When a Zn atom (bonded to 4 O; 3.59 Å from the defect) at an O vacancy (charge 0; the missing O was bonded to 3 In and 1 Zn; nearest metals In at 1.7 Å, Zn at 2.0 Å, In at 2.5 Å, In at 2.9 Å and In at 2.9 Å) in amorphous InGaZnO4 of low density (5.53 g/cm³) is calculated with r²SCAN (remark: such values missed their lab check; a learned potential made the glass; the sign means little, as η is near 1), the ⁶⁷Zn C_Q is -20.3 MHz and the asymmetry parameter of the nuclear quadrupole interaction is 0.96.